Computed values

SiH3OC(CH3)(CHC(CH3)(O))* → SiH2OC(CH3)(CHC(CH3)(O))* + H* on Mo(321) by harmonic transition-state theory on r²SCAN+rVV10//rev-vdW-DF2 (remark: the same calculation in rev-vdW-DF2 missed its lab check on barriers; a lower, chelated state may have been missed; it probably has a faster way to split) -> log10 of the forward rate constant in s⁻¹ (200 °C) 11.5, log10 of the forward rate constant in s⁻¹ (300 °C) 11.8, log10 of the forward rate constant in s⁻¹ (400 °C) 11.9
CH2C(C)CCHCHC* fragmentation step giving CCHCHC* + CH2CC* on an Ru(0001) slab by harmonic transition-state theory on optB88-vdW//rev-vdW-DF2 (remark: the same calculation in rev-vdW-DF2 missed its lab check on barriers) -> log10 of the forward rate constant in s⁻¹ (200 °C) 6.4, log10 of the forward rate constant in s⁻¹ (300 °C) 7.6, log10 of the forward rate constant in s⁻¹ (400 °C) 8.5, log10 of the backward rate constant in s⁻¹ (300 °C, per site at unit coverages) 3.7
the reaction CHCHCC(C)O* → CCHCC(C)O* + H* on Ir(211) by harmonic transition-state theory on optB88-vdW//rev-vdW-DF2 (remark: the same calculation in rev-vdW-DF2 missed its lab check on barriers) -> log10 of the forward rate constant in s⁻¹ (200 °C) 4.5, log10 of the forward rate constant in s⁻¹ (300 °C) 6.0, log10 of the forward rate constant in s⁻¹ (400 °C) 7.1, log10 of the backward rate constant in s⁻¹ (300 °C, per site at unit coverages) 6.4
*CH2N → *CH2 + *N over Rh(111) by harmonic transition-state theory on rev-vdW-DF2 (remark: this method missed its lab check on barriers) -> log10 of the forward rate constant in s⁻¹ (200 °C) -2.1, log10 of the forward rate constant in s⁻¹ (300 °C) 0.6, log10 of the forward rate constant in s⁻¹ (400 °C) 2.6, log10 of the backward rate constant in s⁻¹ (300 °C, per site at unit coverages) -0.5